Crystal; Symmetry; Case; Theory; Remark; Surface formation energy [J/m^2]
TaCrAlC(11-20) slab; P-6m2, hexagonal; 7.4 Å film; DFT (PBEsol); doubtful; 2.90
Pt2Ni5(001) slab; I4/mmm, tetragonal; 12.0 Å film; DFT (PBEsol); -; 1.95
O'3-sodium nickel dioxide(100) slab; C2/m, monoclinic; 7.5 Å film; DFT (r2SCAN); -; 1.27
IrSbS(010) slab; Pca2_1, orthorhombic; 6.0 Å film; r2SCAN+rVV10; -; 1.75
Cu2HfSe3; C2/m; (110) surface, 3.7 Å film; DFT (PBEsol); -; 0.46
Y3CoAl3Sn2; P-62m; (10-10) surface, 6.2 Å film; DFT (r2SCAN); -; 1.10
Mg2Zn3S4Te(11-20) slab; R3m, rhombohedral; 5.9 Å film; DFT (r2SCAN); -; 0.41
Hf2Rh2In(100) slab; P4/mbm, tetragonal; 11.3 Å film; SevenNet-l3i5 (machine-learned potential); -; 1.28
LiSnS2; R-3m; (10-10) surface, 6.5 Å film; r2SCAN+D3(BJ)-ATM; -; 0.46
W2Ga2Al7; C2/m; (010) surface, 12.2 Å film; PET-OMat-S (machine-learned potential); -; 1.20
Zr3C2O; C2/m; (010) surface, 4.9 Å film; HISS; doubtful: it includes the strain energy of another functional's geometry; 2.65
Ca4SnP(101) slab; P4/mmm, tetragonal; 16.4 Å film; mBEEF; doubtful: it includes the strain energy of another functional's geometry; 0.49
Rb2MgFeH6(11-20) slab; P-3m1, trigonal; 9.0 Å film; MACE-MPA-0+D3(BJ) (machine-learned potential); -; 0.49
Bi3SbTe6(010) slab; P2_1/m, monoclinic; 4.3 Å film; HISS; doubtful: it includes the strain energy of another functional's geometry; 0.17
BiNbO4 (bismuth orthoniobate); C2/c, monoclinic; (010) face, 5.6 Å film; hybrid DFT (HSE06); -; 0.71
ScRuIn(10-10) slab; P-62m, hexagonal; 4.4 Å film; hybrid DFT (HSE06); doubtful: it includes the strain energy of another functional's geometry; 1.33
Zr5NbC5(100) slab; C2/m, monoclinic; 14.7 Å film; DFT (r2SCAN); -; 3.62
Hg3Zn2Te5(100) slab; C2, monoclinic; 15.0 Å film; SevenNet-l3i5 (machine-learned potential); -; 0.34
TiGaAl(001) slab; I4_1/amd, tetragonal; 6.0 Å film; SG4; -; 1.86
Ag4Al7(100) slab; C2/m, monoclinic; 9.1 Å film; vdW-DF3-opt1; doubtful: it includes the strain energy of another functional's geometry; 1.05
TiNb; P4/nmm; (110) surface, 9.2 Å film; DFT (PBEsol); -; 2.10
CdS (cadmium monosulfide); P4_2/mnm, tetragonal; (101) face, 10.7 Å film; DFT (LDA); doubtful: it includes the strain energy of another functional's geometry; 0.49
Mg3ZnO4; P4/nmm; (100) surface, 4.5 Å film; SevenNet-l3i5 (machine-learned potential); -; 1.99
NiTeO4(110) slab; Imma, orthorhombic; 6.4 Å film; DFT (r2SCAN); not the ground state; 0.75